| Compound | Space group | Method | Result |
|---|---|---|---|
| monoclinic BiInAl2Se6 | C2/c, no. 15 | r2SCAN+rVV10 | effective mass of holes at 10° to the bc-plane normal 0.52 m_0; effective hole mass parallel to b 0.99 m_0; mh at 10° to [001] 1.4 m_0 |
| RaCrP2O7 | P-1 | r2SCAN+U | effective hole mass parallel to b 15 m_0 |
| orthorhombic NpI2Cl3 | Imm2, no. 44 | r2SCAN+rVV10 | effective hole mass parallel to b 0.74 m_0; effective hole mass along the crystallographic c axis 20 m_0 |
| tetragonal TlIn2Br2Cl | I4/mmm, no. 139 | r2SCAN+rVV10 | hole eff. mass (ab plane) 0.27 m_0; effective hole mass along the crystallographic c axis 0.81 m_0 |
| CaZr(AsO4)2 | C2/m | r2SCAN meta-GGA | effective hole mass parallel to b 1.4 m_0; mh at 9° to [001] 12 m_0; effective mass of holes at 9° to the bc-plane normal 43 m_0 |
| trigonal KRhZnH6 | P312, no. 149 | r2SCAN meta-GGA | hole eff. mass (ab plane) 0.72 m_0; effective hole mass along the crystallographic c axis 3.7 m_0 |
| triclinic Rb3Ag2HP4O14 | P-1, no. 2 | r2SCAN meta-GGA | hole effective mass along the a axis 1.1 m_0 |
| tetragonal Ra2Fe2O5 | P4/mmm, no. 123 | r2SCAN+U | hole eff. mass (ab plane) 1.2 m_0 |
| tetragonal NaGdTiO4 | P4/nmm, no. 129 | r2SCAN meta-GGA | hole eff. mass (ab plane) 2.5 m_0; effective hole mass along the crystallographic c axis 44 m_0 |
| orthorhombic Ag3PO4 | Pmn2_1, no. 31 | r2SCAN meta-GGA | hole effective mass along the a axis 1.3 m_0; effective hole mass parallel to b 3.1 m_0; effective hole mass along the crystallographic c axis 15 m_0 |
| triclinic La4Co3FeO12 | P-1, no. 2 | r2SCAN+U | effective hole mass along the crystallographic c axis 0.57 m_0; effective mass of holes at an angle of 5° to [1−10] 1.4 m_0; effective mass of holes at an angle of 6° to [110] 1.9 m_0 |
| NaBiCoF6 | P-31c | r2SCAN+U | hole eff. mass (ab plane) 26 m_0; effective hole mass along the crystallographic c axis 17 m_0 |
| RaPdF4 | Cmc21 | r2SCAN meta-GGA | effective hole mass along the crystallographic c axis 3.1 m_0 |
| monoclinic Na2CeGeSe4 | P2/m, no. 10 | r2SCAN+rVV10 | effective mass of holes at 9° to the bc-plane normal 0.77 m_0; effective hole mass parallel to b 0.80 m_0; mh at 9° to [001] 2.5 m_0 |
| triclinic AlHTe | P1, no. 1 | r2SCAN+rVV10 | hole effective mass at 16 degrees from the direction perpendicular to the ab plane 2.1 m_0; effective mass of holes at 10° to the bc-plane normal 3.1 m_0; hole mass mh at 15° off the b-axis 3.1 m_0 |
| tetragonal NaYW2O8 | I-4, no. 82 | r2SCAN meta-GGA | hole eff. mass (ab plane) 2.5 m_0; effective hole mass along the crystallographic c axis 15 m_0 |